{"compound": "Mg6CuGa2", "space_group": "P-62m", "system": "neutral Mg vacancy (13-fold site), 27-atom cell, from the pure elements", "method": "hybrid DFT (HSE06)", "remark": "doubtful: it includes the strain energy of another functional's geometry", "formation enthalpy [eV]": 0.90}
{"compound": "Bi2Pd", "space_group": "Fm-3m", "method": "DFT (LDA)", "electronic DOS in a window of about ±0.2 eV centered on the Fermi energy [states/eV per atom]": 0.382, "average electron speed at the Fermi level [10⁵ m/s]": 8.132}
{"compound": "CuAg7", "space_group": "Cmmm, #65", "system": "(100) surface, 15.5 Å thick", "method": "optPBE-vdW", "electronic DOS in a window of about ±0.2 eV centered on the Fermi energy [states/eV per atom]": 0.265}
{"compound": "VTa2O6", "space_group": "C2/m, #12", "system": "(010) surface, 3.7 Å thick", "method": "TM", "electron affinity χ [eV]": 3.59}
{"compound": "CoHfF6", "space_group": "R-3", "system": "neutral Hf vacancy, 32-atom cell", "method": "DFT-PBEsol", "remark": "doubtful: the moment doesn't fit the electron count, so bands are partly filled on this k-mesh", "M_tot per cell [Bohr magnetons]": 14.83, "max. atomic spin moment ms [Bohr magnetons]": 2.872}
{"compound": "Sn2Ag3AuNi6", "space_group": "P3m1, #156", "method": "DFT-PBEsol", "Voigt–Reuss–Hill shear modulus [GPa]": 47.09, "Young's modulus (Voigt–Reuss–Hill average) [GPa]": 126.6, "C11 [GPa]": 203.5, "C12 [GPa]": 101.3, "C13 [GPa]": 94.90, "C33 [GPa]": 230.0}
{"compound": "CuSr2O2ClI", "space_group": "I4mm, #107", "system": "(100) surface, 5.9 Å thick", "method": "DFT-PBEsol", "electronic DOS in a window of about ±0.2 eV centered on the Fermi energy [states/eV per atom]": 0.450}
{"compound": "NiY6I10", "space_group": "P-1, #2", "system": "Ti replacing Y (site 1 of 3), sublattice concentration 1/12", "method": "r2SCAN+rVV10", "remark": "doubtful: it includes the strain energy of another functional's geometry", "ΔE_sub [eV]": 1.88}
{"compound": "PtIr2Fe", "system": "slab cut parallel to the (100) plane, about 8 Å thick, with ruthenium in place of the outermost iron", "method": "DFT (r2SCAN)", "remark": "doubtful", "E_vac − EF [eV]": 5.31}
{"compound": "IrWHf2O8", "space_group": "Cmmm, #65", "method": "GAM", "remark": "doubtful", "calculated width of the largest electronic gap close to EF [eV]": 0.357}
{"compound": "KCl3", "space_group": "P-1", "system": "(001) surface, 7.6 Å film", "method": "DFT-PBEsol", "surface formation energy [J/m²]": 0.05}
{"compound": "IrTa4", "space_group": "I4/m, #87", "system": "(100) surface, 7.1 Å thick", "method": "DFT (r2SCAN)", "surface formation energy [J/m²]": 2.85}